Calculated properties

1. RbBaFe₂Cl₈ (space group #12): r²SCAN+U+rVV10 average Bader charge of Rb 0.89 e, average Bader charge of Ba 1.66 e, average Bader charge of Fe 1.49 e, average Bader charge of Cl -0.69 e
2. SrGa₂PaI₈ (space group #10): r²SCAN+rVV10 average Bader charge of Sr 1.55 e, average Bader charge of Ga 0.59 e, average Bader charge of Pa 2.09 e, average Bader charge of I -0.60 e
3. La₁₄YIn (space group #123): r2SCAN average Bader charge of La 0.09 e, average Bader charge of Y 0.33 e, average Bader charge of In -1.60 e
4. Gd₃Sn₇ (space group #65): r2SCAN average Bader charge of Gd 1.38 e, average Bader charge of Sn -0.59 e
5. ordered Rb₀.₂K₀.₈At (space group #71): r²SCAN+rVV10 average Bader charge of Rb 0.80 e, average Bader charge of K 0.82 e, average Bader charge of At -0.81 e
6. Zr₆C₂O (space group #58): r2SCAN average Bader charge of Zr 1.02 e, average Bader charge of C -2.32 e, average Bader charge of O -1.50 e
7. La₂CuRhO₆ (space group #2): r²SCAN+U average Bader charge of La 2.16 e, average Bader charge of Cu 1.24 e, average Bader charge of Rh 1.56 e, average Bader charge of O -1.18 e
8. Tl₂SeO₃ (thallium(I) selenite) (space group #12): r²SCAN+rVV10 average Bader charge of Tl 0.75 e, average Bader charge of Se 1.97 e, average Bader charge of O -1.15 e
9. Hf₃Ir₂Ga₃ (space group #189): r2SCAN average Bader charge of Hf 1.68 e, average Bader charge of Ir -1.91 e, average Bader charge of Ga -0.40 e
10. K₄SnAs₂F₁₄ (space group #2): r2SCAN average Bader charge of K 0.91 e, average Bader charge of Sn 2.82 e, average Bader charge of As 2.07 e, average Bader charge of F -0.76 e
11. KCuPaSe₃ (space group #63): r²SCAN+rVV10 average Bader charge of K 0.82 e, average Bader charge of Cu 0.31 e, average Bader charge of Pa 2.07 e, average Bader charge of Se -1.07 e
12. Hf₄AlP (space group #97): r2SCAN average Bader charge of Hf 0.73 e, average Bader charge of Al -0.75 e, average Bader charge of P -2.17 e
13. PbFeCr₂F₈ (space group #2): r²SCAN+U average Bader charge of Pb 1.63 e, average Bader charge of Fe 1.62 e, average Bader charge of Cr 1.58 e, average Bader charge of F -0.80 e
14. YCoIn₄ (space group #51): r2SCAN average Bader charge of Y 1.56 e, average Bader charge of Co -0.62 e, average Bader charge of In -0.24 e
15. Pt3Cu12Au (space group P4/mmm): r2SCAN average Bader charge of Pt -0.69 e, average Bader charge of Cu 0.22 e, average Bader charge of Au -0.57 e
16. Cu3ZnNi4O12 (space group Im-3): r²SCAN+U average Bader charge of Cu 1.31 e, average Bader charge of Zn 1.42 e, average Bader charge of Ni 1.52 e, average Bader charge of O -0.95 e